Computed values

According to DFT-PBEsol, Co2La2GeSi [P4mm] has a transverse speed of sound in a polycrystal of 2.204 km/s and an elastic Debye temperature of 271.7 K.
According to DFT-PBEsol, TiZnCu2S2Se2 [Fmm2] has a transverse speed of sound in a polycrystal of 1.898 km/s and an elastic Debye temperature of 236.5 K.
According to DFT-PBEsol, Ge7C3 [Imm2] has a transverse speed of sound in a polycrystal of 3.434 km/s and an elastic Debye temperature of 452.7 K.
At the DFT-PBEsol level, Au2Co2Mo [P-3m1] shows a transverse speed of sound in a polycrystal of 1.647 km/s and an elastic Debye temperature of 229.0 K.
At the DFT-PBEsol level, PdNi5 [R32] shows a transverse speed of sound in a polycrystal of 2.780 km/s and an elastic Debye temperature of 415.5 K.
According to DFT-PBEsol, HgZn3TeS3 [Cm] has a transverse speed of sound in a polycrystal of 2.111 km/s and an elastic Debye temperature of 248.8 K.
According to DFT-PBEsol, Cd6S2TeSe3 [Cm] has a transverse speed of sound in a polycrystal of 1.691 km/s and an elastic Debye temperature of 187.0 K.
According to DFT-PBEsol, PdKCsICl3 [Pm] has a transverse speed of sound in a polycrystal of 1.322 km/s and an elastic Debye temperature of 134.6 K.
According to DFT-PBEsol, TaLuS4 [P2/c] has a transverse speed of sound in a polycrystal of 2.147 km/s and an elastic Debye temperature of 262.4 K.
At the PET-OMAD-S (machine-learned potential) level, GaAlY4Si4 [C2/m] shows a transverse speed of sound in a polycrystal of 3.346 km/s and an elastic Debye temperature of 408.2 K.
According to PET-OMAD-S (machine-learned potential), VNb2S3 [R32] has a transverse speed of sound in a polycrystal of 3.688 km/s and an elastic Debye temperature of 502.5 K.
At the DFT-PBEsol level, Al9MoNb2 [Fmmm] shows a transverse speed of sound in a polycrystal of 4.565 km/s and an elastic Debye temperature of 604.2 K.
According to HSE12s, Ca2La4Sn2CN [I4/mmm] has a transverse speed of sound in a polycrystal of 2.993 km/s and an elastic Debye temperature of 329.7 K.
At the PET-OMat-S (machine-learned potential) level, Cs2PuBr3Cl3 [P1] shows a transverse speed of sound in a polycrystal of 0.779 km/s and an elastic Debye temperature of 77.35 K.
At the DFT-PBEsol level, Mg4Cd2Te3S3 [P1] shows a transverse speed of sound in a polycrystal of 1.921 km/s and an elastic Debye temperature of 212.1 K.
At the SevenNet-l3i5 (machine-learned potential) level, Sc6Se5S [P-62m] shows a transverse speed of sound in a polycrystal of 2.701 km/s and an elastic Debye temperature of 329.4 K.
According to DFT-PBEsol, C2V3Mo [P-3m1] has a transverse speed of sound in a polycrystal of 4.526 km/s and an elastic Debye temperature of 673.1 K.
At the rigid-ion Morse (force field) level, SnMg2GeO6 [R3] shows a transverse speed of sound in a polycrystal of 3.885 km/s and an elastic Debye temperature of 586.5 K.
According to DFT-PBEsol, AlCa [Cmcm] has a transverse speed of sound in a polycrystal of 3.495 km/s and an elastic Debye temperature of 388.2 K.
According to PET-MAD-S 1.6 (machine-learned potential), K2Cs2RbF5 [C2/m] has a transverse speed of sound in a polycrystal of 1.860 km/s and an elastic Debye temperature of 218.4 K.
At the SevenNet-0 (machine-learned potential) level, Al3CuNi2 [Imma] shows a transverse speed of sound in a polycrystal of 2.835 km/s and an elastic Debye temperature of 388.7 K.
According to PET-OMat-S (machine-learned potential), ZnZrHfN [C2/m] has a transverse speed of sound in a polycrystal of 2.887 km/s and an elastic Debye temperature of 379.1 K.
According to DFT-PBEsol, Ga2Si2O7 [C2/m] has a transverse speed of sound in a polycrystal of 3.689 km/s and an elastic Debye temperature of 566.0 K.
According to DFT-r2SCAN, Na2KSbSe3S [Cm] has a transverse speed of sound in a polycrystal of 1.755 km/s and an elastic Debye temperature of 189.3 K.